Calculations on CsVOCl4 [No. 5] with r2SCAN (remark: doubtful) yield an electron band mass of 3.55 m₀. Calculations on Y4S5Te [No. 12] with r2SCAN (remark: doubtful) yield an electron band mass of 0.36 m₀. With PBEsol, we obtain for SrCu2O4 [No. 53] an electron band mass of 1.20 m₀. Calculations on BaMgGeSe4 [No. 125] with PBEsol yield an electron band mass of 0.44 m₀. With PBEsol, we obtain for Lu4N2O3 [No. 12] an electron band mass of 0.82 m₀. With SCAN+rVV10, we obtain for BaPb2Br5Cl [Cm] an electron band mass of 0.78 m₀. Calculations on CsRb2K3TeS2Se3 [No. 1] with HISS yield an electron band mass of 0.39 m₀. With PBEsol, we obtain for lithium niobate-type MgTiO3 an electron band mass of 1.82 m₀. With PBEsol, we obtain for NaYIn2Cl6 [No. 146] an electron band mass of 1.06 m₀. With LDA, we obtain for ZnHgTi2O6 [No. 146] (remark: doubtful) an electron band mass of 1.62 m₀. With r2SCAN, we obtain for Mg3AlGaS6 [No. 160] an electron band mass of 0.40 m₀. Calculations on LuHBr2 [No. 194] with rVV10 yield an electron band mass of 0.75 m₀. Calculations on LuAuOS [No. 67] with TASK yield an electron band mass of 1.68 m₀. Calculations on NaCdSb [No. 194] with rSCAN yield an electron band mass of 0.06 m₀. With AK13, we obtain for K2RbSc3Te6 [No. 8] (remark: doubtful) an electron band mass of 1.08 m₀. Calculations on PbB2HfS6 [No. 148] with PBEsol yield an electron band mass of 0.38 m₀. With OFR2, we obtain for POBr [No. 129] an electron band mass of 0.19 m₀. With OFR2, we obtain for AgCd2InSe4 [No. 121] an electron band mass of 0.05 m₀. Calculations on MgZn2CdS2Se2 [Pm] with HSE06 yield an electron band mass of 0.18 m₀. With PBEsol, we obtain for NaLu2NbO6 [No. 146] (remark: doubtful) an electron band mass of 2.77 m₀. With r2SCAN, we obtain for Ca2SnGeS4 [No. 10] an electron band mass of 0.31 m₀. Calculations on AgAlSiS4 [No. 82] with r2SCAN yield an electron band mass of 0.36 m₀. Calculations on Cd3Sc3As3Se2S [No. 8] with r2SCAN yield an electron band mass of 0.23 m₀. With r2SCAN+D3(BJ)-ATM, we obtain for CdAl4P4Se [No. 160] an electron band mass of 0.35 m₀. With r2SCAN, we obtain for Cd2ZnSeTe2 [No. 8] an electron band mass of 0.10 m₀. With r2SCAN+rVV10, we obtain for KInCl4 [No. 88] an electron band mass of 0.58 m₀. Calculations on ScInN2 [No. 166] with optB86b-vdW yield an electron band mass of 0.71 m₀. Calculations on Au2CrInO4 [No. 12] with r2SCAN (remark: not the ground state) yield an electron band mass of 0.55 m₀. Calculations on Cd4Mg2STe5 [No. 156] with PBEsol yield an electron band mass of 0.10 m₀. With HLE17, we obtain for Al5PAs4 [No. 82] (remark: doubtful) an electron band mass of 0.39 m₀. Calculations on YScGa2O4Se2 [I4mm] with r2SCAN yield an electron band mass of 0.26 m₀. Calculations on NaIrS2 [No. 164] with PBEsol yield an electron band mass of 0.37 m₀.